Crystal, Space group, Case, Method, Remark, E_surf [J/m²], experiment
w-BN(10-10) slab, P63mc, thickness t = 4.4 Å, PBE, -, -0.4, -
SrPtIn2, Cmcm, "(001) surface, 7.9 Å film", MACE-MPA-0 (machine-learned potential), -, 0.7, -
ordered Cd0.5Hg0.5BeS2(11-20) slab, P3m1, thickness t = 7.5 Å, r2SCAN+D3(BJ)-ATM, doubtful: it includes the strain energy of another functional's geometry, 0.2, -
HfSi (hafnium silicide), P63/mmc, "(11-20) surface plane, thickness t = 7.5 Å", PBE, -, 1.6, -
NbMo intermetallic, P2/m, "(100) surface plane, thickness t = 3.7 Å", PBE, doubtful: it includes the strain energy of another functional's geometry, 2.7, -
rutile TiO2(100) slab, -, thickness t = 6.9 Å, Buckingham (force field), -, 2.1, "TiO2 (rutile, P42/mnm): mean surface energy 2.2 J/m² (calorimetry)"
Si4C3Ge, Cm, "(010) surface, 4.8 Å film", CHGNet 0.3.0 (machine-learned potential), -, 1.3, -
CaNi2P2, I4/mmm, "(100) surface, 7.7 Å film", r2SCAN, doubtful: it includes the strain energy of another functional's geometry, 1.3, -